We ran OFR2 on ScV2B6 (space group P6/mmm) (P6/mmm order with 50% unlike pairs) and found that its N(E) within ~0.4 eV of EF is 0.316 states/eV per atom. When monoclinic C3 Hf1 N3 Zr5 (space group Cm) is calculated with DFT-PBEsol, the N(E) within ~0.4 eV of EF is 0.303 states/eV per atom. We ran DFT-r2SCAN on cubic O3 Ti2 (space group Ia-3) (on the lattice of Mn2O3) and found that its N(E) within ~0.4 eV of EF is 0.558 states/eV per atom, its spin polarization near the Fermi level is 88.56 %, its isotropic shear modulus μ (Hill approximation) is 63.84 GPa, its polycrystalline Young's modulus (Hill) is 175.1 GPa, its c11 is 312.6 GPa and its c12 is 184.0 GPa. Experiment gives unstrained O3 Ti2 (R-3c) a shear modulus of 94.5 GPa. When tetragonal B2 C1 Ni2 U1 (space group I4/mmm) (+2.25% uniaxial strain along [110]) is calculated with PBEsol+SOC, the N(E) within ~0.4 eV of EF is 1.061 states/eV per atom, the largest atomic spin magnetic moment is 0.723 μB and the largest magnitude of the atomic orbital moment μL is 0.701 μB. When orthorhombic Ag6 Hf1 Mg3 Ti2 (space group Cmmm) (-1% uniaxial strain along [100]) is calculated with DFT-HSE06, the N(E) within ~0.4 eV of EF is 0.436 states/eV per atom, the spin polarization near the Fermi level is 11.69 % and the largest atomic spin magnetic moment is 1.192 μB. When tetragonal Sn3 Tl1 Y12 (space group P4/mmm) is calculated with optB88-vdW, the N(E) within ~0.4 eV of EF is 1.286 states/eV per atom. When monoclinic As3 B5 In1 P3 (space group Cm) (+4.5% shear strain between [100] and [010]) is calculated with DFT-HSE06, the N(E) within ~0.4 eV of EF is 0.091 states/eV per atom. When orthorhombic Hf1 Ru1 Si1 (space group Pnma) is calculated with DFT-PBEsol, the N(E) within ~0.4 eV of EF is 0.460 states/eV per atom.